{"compound": "K2AcAlSe4", "space_group": "P2/m", "method": "DFT-PBEsol", "transverse speed of sound in a polycrystal [km/s]": 2.046, "elastic Debye temperature [K]": 221.1}
{"compound": "Mg2V2Zr", "space_group": "I4/mmm", "method": "DFT-HSE06", "remark": "not the ground state; doubtful", "calculated band gap [eV]": 0.00}
{"compound": "Sc3Sb2S", "space_group": "Immm", "method": "SOGGA11", "density of states within about 0.2 eV of the Fermi level [states/eV per atom]": 0.382}
{"compound": "Cu2In4BiSbTe4", "space_group": "C222", "method": "PBEsol+D3", "calculated band gap [eV]": 0.00}
{"compound": "Rb2As2Cl3F5", "space_group": "P1", "method": "DFT-PBEsol", "formation energy [eV/atom]": -1.95}
{"compound": "Ta5In3", "space_group": "Cmmm", "method": "DFT-HSE06", "calculated band gap [eV]": 0.00}
{"compound": "BaRhCoP2", "space_group": "I-4m2", "method": "DFT-r2SCAN", "density of states within about 0.2 eV of the Fermi level [states/eV per atom]": 0.808}
{"compound": "K3NaMoWO8", "space_group": "P3m1", "system": "-0.5% strain applied along the [11-20] axis", "method": "DFT-PBEsol", "energy relative to the unstrained cell [meV/atom]": 0.042, "uniaxial stress, positive in tension [GPa]": -0.182}
{"compound": "BaCa3Ge8", "space_group": "R32", "system": "-4.5% uniaxial strain along [0001]", "method": "DFT (LDA)", "energy relative to the unstrained cell [meV/atom]": 13.68, "uniaxial stress, positive in tension [GPa]": -4.164}
{"compound": "Cs2NaAsBr5Cl", "space_group": "I4mm", "method": "DFT-r2SCAN", "volume [Å³/atom]": 33.5}
{"compound": "NaCaYF6", "space_group": "P3", "method": "DFT-HSE06", "remark": "without LO-TO splitting", "highest zone-center phonon [cm-1]": 427}
{"compound": "Sr2AlO3H", "space_group": "I4mm", "system": "+3% (110) biaxial strain", "method": "r²SCAN+rVV10", "energy relative to the unstrained cell [meV/atom]": 16.77, "mean in-plane stress, positive in tension [GPa]": 6.508}
{"compound": "BaLaCu4", "space_group": "P6/mmm", "method": "DFT-HSE06", "volume [Å³/atom]": 23.4}
{"compound": "ScSbSe3", "space_group": "P21/m", "system": "-1% strain applied along the [100] axis", "method": "r²SCAN+D3(BJ)", "volume [Å³/atom]": 26.1}
{"compound": "L12 CrPd3", "method": "DFT-r2SCAN", "remark": "not the ground state; without LO-TO splitting", "highest zone-center phonon [cm-1]": 219}
{"compound": "Ca2Co2BSi", "space_group": "Immm", "system": "-3% (100) biaxial strain", "method": "DFT-r2SCAN", "density of states within about 0.2 eV of the Fermi level [states/eV per atom]": 0.446, "mean in-plane stress, positive in tension [GPa]": -4.717}
{"compound": "BAl4As4Sb", "space_group": "Imm2", "method": "DFT-PBEsol", "volume [Å³/atom]": 22.0}
{"compound": "GaSiCN", "space_group": "P3m1", "method": "HSE06+BSE", "refractive index at 589 nm with excitons": 2.565}
{"compound": "LaRu2Ge2", "space_group": "I4/mmm", "method": "DFT-r2SCAN", "remark": "without LO-TO splitting", "highest zone-center phonon [cm-1]": 284}
{"compound": "Pb3SnS3Se", "space_group": "R3m", "method": "PET-OMAD-S (machine-learned potential)", "remark": "without LO-TO splitting", "highest zone-center phonon [cm-1]": 217}
{"compound": "Tl3Ga3S3Te2Se", "space_group": "P31m", "method": "DFT (LDA)", "volume [Å³/atom]": 26.5}
{"compound": "GaAl3N3P", "space_group": "Amm2", "system": "-1.5% strain applied along the [010] axis", "method": "r²SCANh", "calculated band gap [eV]": 0.55}
{"compound": "MgZr4Cu", "space_group": "P4/mmm", "method": "DFT-PBEsol", "formation energy [eV/atom]": -0.07}
{"compound": "Si2GeAl", "space_group": "Cm", "system": "lattice parameters set to Si2GeSn values", "method": "DFT-HSE06", "calculated band gap [eV]": 0.00}